| crystal | symmetry | system | method | remark | result |
|---|---|---|---|---|---|
| ordered W0.75Mo0.25GeSi | P4mm | neutral V(Ge) (next to 1 Mo, 5 Si and 4 W), 48 atoms per supercell | r2SCAN | - | mean outward shift of the defect site's first shell of neighbours -0.064 Å; largest shift of a host atom 0.243 Å |
| Y2Au3Zn4Al | C222 | Cu(Au) (8-fold site), substitution level 1/9 | r2SCAN | - | lattice constant a 5.628 Å; lattice constant b 5.648 Å; lattice constant c 11.74 Å; mean distance from the doped site to its 8 nearest neighbours 2.641 Å; change in volume per atom -0.981 % |
| Mn2Ga2Si | P-3m1 | - | WC | - | net moment 0.80 μB/atom |
| AuIn8Bi2 | - | (100)-oriented slab, thickness ≈ 8 Å, indices referred to the ordered cell, Ag substituted for the outermost In | PBEsol | - | work function 4.10 eV |
| Ti3AlN | Cmcm | - | HSE06 | - | calculated band gap 0.00 eV |
| TaNb2MoS8 | P1 | - | MS-PBEl | - | density of states within about 0.4 eV of the Fermi level 0.569 states/eV per atom |
| Li3YAs2(11-20) surface | P-3m1 | 12.6 Å thick | r2SCAN | - | electron affinity 2.98 eV |
| Ga2AlAs3 | I-4m2 | Si(Ga), 1-in-10 doping, with -1.2% equibiaxial strain parallel to (001) | SCAN | doubtful: it includes the strain energy of another functional's geometry | substitution energy 1.66 eV |
| SnN2(001) surface | Pa-3 | 12.7 Å thick | HSE12s | - | electron affinity 3.28 eV |
| In5GaAl2N4P4 | Pm | - | r2SCAN | - | density 4.952 g/cm³; mean distance to the nearest neighbour 2.121 Å; lattice constant a 6.484 Å; lattice constant b 3.728 Å; lattice constant c 12.36 Å; β of the conventional cell 99.96 ° |
| Mg6Pd2Zn | P-3m1 | (11-20) surface, 4.6 Å film | PET-OMAD-S (machine-learned potential) | - | surface energy 0.77 J/m2 |
| Hf3Ta2Ga3 | P63/mcm | Si substituting for Ga, 1 in 12 | PBEsol | - | density of states within about 0.4 eV of the Fermi level 0.515 states/eV per atom |
| ZrNbV4 | F-43m | Mo substituting for V, 1 in 16 | PBEsol | - | substitution energy -0.44 eV |
| Sn3Ge2Si3 | P3m1 | neutral Si-on-Ge antisite (next to 4 Si), 32-atom cell, from the pure elements | HSE06 | doubtful: it includes the strain energy of another functional's geometry | defect formation energy 0.10 eV |
| RbLiWO4(100) surface | I-4 | 5.8 Å thick | r2SCAN+D3(BJ) | - | calculated band gap 5.55 eV |
| ScZn2Ge | P4/mmm | neutral Zn(Sc), 32 atoms per supercell | PBEsol | - | density of states within about 0.4 eV of the Fermi level 0.332 states/eV per atom |
| TlCrVI6 | P312 | - | PBEsol | - | net moment 0.67 μB/atom |
| CuBiSF2(110) surface | Cmcm | 3.7 Å thick | AM05 | doubtful: it includes the strain energy of another functional's geometry | surface energy 0.24 J/m2 |
| MgZn2 | C2/c | (001) surface, 9.6 Å film | r2SCAN | - | mean distance to the nearest neighbour 2.732 Å; distance between the film's outermost nuclei 7.608 Å; shortest distance between two atoms 2.717 Å |
| Mg3Pd2Ag3 | P-62m | - | PET-OMat-S (machine-learned potential) | - | energy of formation -0.39 eV/atom |
| Zr2MnZn | P4/mmm | neutral V(Mn), vs. pure elements, 32 atoms/cell | r2SCAN+rVV10 | - | defect formation energy 0.77 eV |
| ordered CdS0.625Se0.125Te0.25 | Pmm2 | Mn(Cd) (site 1 of 6), substitution level 1/16 | vdW-DF2 | - | net spin moment of the cell 4.996 μB; largest spin moment on one atom 4.151 μB |
| TiSn3S4Se4 | Pm | Al(Sn) (site 3 of 3), substitution level 1/6 | r2SCAN+D3(BJ) | - | substitution energy -0.68 eV |
| Zr6RhSn | Pm-3 | - | r2SCAN+SOC | - | density of states within about 0.4 eV of the Fermi level 1.087 states/eV per atom |
| Zr3Co8In | P3m1 | Hf(Zr) (next to 12 Co and 4 Zr), doped with 16.7% hafnium | r2SCAN | - | density of states within about 0.4 eV of the Fermi level 0.974 states/eV per atom; spin polarisation near the Fermi level -44.65 %; net spin moment of the cell 18.86 μB; largest spin moment on one atom 1.548 μB |
| YMn2B2(100) surface | I4/mmm | 3.4 Å thick | HSE06 | doubtful: it includes the strain energy of another functional's geometry | surface energy 1.33 J/m2 |
| 6R-tantalum disulfide | - | I(S) (site 4 of 4), substitution level 1/16 | r2SCAN+D3(BJ) | - | substitution energy 1.23 eV |
| molybdenum diphosphide | Cmc2_1 | - | r2SCAN+SOC | - | density of states within about 0.4 eV of the Fermi level 0.161 states/eV per atom |
| LaY5Bi6(010) surface | C2/m | 13.4 Å thick | r2SCAN | - | work function 3.88 eV |
| Sr2Mg4InGe3 | P-4m2 | neutral V(Ge) (4-fold site), 30 atoms per supercell | HISS | - | density of states within about 0.4 eV of the Fermi level 0.211 states/eV per atom |
| LaPdGa2Si(100) surface | Imm2 | 12.5 Å thick | TASK | - | work function 3.60 eV |
| Cd4SeTe3 | Amm2 | - | EV93 | - | mean electron mass 0.11 m_e |